URuSb in #189, substitutional Ir on the Ru site (IrRu) (next to 3 Sb and 6 U), 1 of 9 replaced by LDA (remark: doubtful: it includes the strain energy of another functional's geometry) -> substitution energy -0.28 eV
Nb<sub>6</sub>C<sub>5</sub>N (10-10) surface in #162, 4.6 Å slab by PBEsol -> work function 4.18 eV
ZnTaNbN<sub>4</sub> in #74 by mBEEF (remark: doubtful: the cell and its end members may not have kept one structure) -> energy of mixing from ZnTa2N4 and ZnNb2N4 in the Fd-3m structure 0.315 meV/atom
Co<sub>2</sub>Ru<sub>4</sub>Ni<sub>6</sub>Cu<sub>3</sub> in #12 by PET-OMat-S (machine-learned potential) -> transverse speed of sound in a polycrystal 3.085 km/s, elastic Debye temperature 450.0 K
Ba<sub>2</sub>Zr<sub>3</sub>O<sub>8</sub> in #12, neutral missing Ba atom (VBa), 26-atom supercell, referenced to the pure elements by r2SCAN -> formation energy 10.10 eV
CdHg<sub>4</sub>STe<sub>4</sub> (100) surface in #44, 6.8 Å slab by HSE06 -> theoretical band gap 1.60 eV
Pb<sub>4</sub>Sn<sub>3</sub>S<sub>5</sub>Se<sub>2</sub> in #8, neutral antisite Pb on the Sn sublattice (PbSn) (site 1 of 3), 42-atom supercell, referenced to the pure elements by r²SCAN-L (remark: doubtful: it includes the strain energy of another functional's geometry) -> formation energy -0.54 eV
Cd<sub>5</sub>Hg<sub>3</sub>Se<sub>6</sub>Te<sub>2</sub> in #1, neutral Hg self-interstitial (Hg<sub>i</sub>), 32-site supercell by HSE06 -> theoretical gap between filled and empty levels 0.190 eV
Pt<sub>4</sub>Sn (110) surface in #87, 8.9 Å slab by vdW-DF2 -> work function 5.07 eV
Ti<sub>2</sub>Sn<sub>3</sub>Se<sub>10</sub> in #2, substitutional Ge on the Sn site (GeSn) (site 2 of 2), 1 of 6 replaced by r²SCAN+D3(BJ) -> substitution energy 0.79 eV
Ir3Si2 in P-3m1, (11-20) surface, 7.9 Å film by HSE12 -> work function 4.99 eV
CsK<sub>2</sub>Cl<sub>3</sub> (010) surface in #71, 6.6 Å slab by HSE06 -> theoretical smallest direct gap 5.928 eV
Ti<sub>2</sub>GaN MAX phase, substitutional Ni on the Ga site (NiGa), 1 of 8 replaced by HSE03 -> density of states within about 0.4 eV of the Fermi level 0.353 states/eV per atom
HfNi<sub>2</sub>ZnAl<sub>4</sub> in #139, neutral antisite Ni on the Zn sublattice (NiZn), 32-atom supercell, referenced to the pure elements by r2SCAN -> formation energy 0.36 eV
RuCo<sub>2</sub>Ni<sub>2</sub>RhAl<sub>6</sub> in #25 by r2SCAN -> net magnetic moment 0.11 μB per atom
Pt<sub>2</sub>BiSb in #187, neutral Pt self-interstitial (Pt<sub>i</sub>), 32-atom supercell, referenced to the pure elements by MS-PBEl (remark: doubtful: it includes the strain energy of another functional's geometry) -> formation energy 1.00 eV
CaAg<sub>2</sub>SnS<sub>4</sub> in #121 by r2SCAN -> lattice constant a 6.155 Å, lattice constant c 10.82 Å
Ru<sub>3</sub>Co (0001) surface in #194, 8.3 Å slab by vdW-DF-C09 -> surface energy 3.28 J/m²
ScBiSe in #129 by PET-OMAD-S (machine-learned potential) -> shear modulus (Hill average) 32.26 GPa, Young's modulus (Hill average) 81.08 GPa, elastic constant C11 99.33 GPa, elastic constant C12 54.35 GPa, elastic constant C13 22.86 GPa, elastic constant C33 103.5 GPa
LaAsS (010) surface in #62, 3.9 Å slab by PET-OMat-S (machine-learned potential) -> surface energy 0.57 J/m²
B2 ThSb (110) surface, 13.5 Å slab by PBEsol -> surface energy 0.89 J/m²
CaMgGe in P4/nmm by r2SCAN (remark: doubtful) -> mean electron effective mass 0.27 electron masses
Hf<sub>4</sub>O in #221, substitutional Zr on the Hf site (ZrHf) (14-fold site), 1 of 32 replaced by r2SCAN -> substitution energy -0.12 eV
ScNi<sub>2</sub>Ga (110) surface in #225, 10.5 Å slab by PBEsol -> surface energy 1.57 J/m²
Sr<sub>2</sub>Au<sub>2</sub>Bi, (110)-oriented film, film thickness ~14 Å, plane indexed on the ordered lattice, La replacing the outermost Sr atoms by HSE06 -> theoretical band gap 0.00 eV
VNi2Ga in Fm-3m, (110) surface, 4.0 Å film by HSE06 -> work function 4.86 eV
SrAgCrTe<sub>3</sub> (010) surface in #11, 4.2 Å slab by LDA (remark: doubtful: it includes the strain energy of another functional's geometry) -> surface energy 0.54 J/m²
Au2Zn3 in Fdd2 by r2SCAN -> lattice constant a 9.297 Å, lattice constant b 13.21 Å, lattice constant c 5.007 Å, density 12.75 g/cm³, mean distance to the nearest neighbour 2.648 Å, shortest distance between two atoms 2.635 Å
CoNi<sub>2</sub>B in #63 by PBEsol -> longitudinal speed of sound in a polycrystal 6.443 km/s, transverse speed of sound in a polycrystal 3.069 km/s, elastic Debye temperature 492.8 K
Ru<sub>2</sub>Al<sub>3</sub> in #139, substitutional Ta on the Ru site (TaRu), 1 of 10 replaced by rev-vdW-DF2 -> density of states within about 0.4 eV of the Fermi level 0.297 states/eV per atom
InGa<sub>2</sub>AlP<sub>4</sub> in #156 by r2SCAN -> theoretical widest gap near the Fermi level 1.430 eV, theoretical gap between filled and empty levels 1.430 eV
Cs<sub>2</sub>K<sub>2</sub>Ta<sub>3</sub>BiO<sub>12</sub> in #69 by PBEsol (remark: doubtful: the cell and its end members may not have kept one structure) -> energy of mixing from K4Ta3BiO12 and Cs4Ta3BiO12 in the Im-3m structure 6.199 meV/atom